{"compound": "LaAu5Ga2Sn", "space_group": "P4/mmm", "method": "DFT-r2SCAN", "lattice constant a [Å]": 4.544, "lattice constant c [Å]": 8.791}
{"compound": "YTi2Co2", "space_group": "I4/mmm", "system": "iron atom occupying a cobalt lattice site, 1 in 10", "method": "DFT-r2SCAN", "lattice constant a [Å]": 4.124, "lattice constant c [Å]": 9.846, "mean distance from the doped site to its 5 nearest neighbours [Å]": 2.417, "change in volume per atom [%]": 0.043}
{"compound": "LaPdTl", "space_group": "P31m", "method": "DFT-r2SCAN", "lattice constant a [Å]": 7.974, "lattice constant c [Å]": 4.024}
{"compound": "Gd2S3-type Sc2O3", "method": "DFT-r2SCAN", "lattice constant a [Å]": 5.613, "lattice constant b [Å]": 3.049, "lattice constant c [Å]": 12.07, "density [g/cm³]": 4.436, "mean distance to the nearest neighbour [Å]": 2.093, "mean distance from Sc to its 7 nearest neighbours [Å]": 2.202, "experiment": "Sc2O3 (Ia-3): density 3.864 g/cm³ (powder, given as specific gravity)"}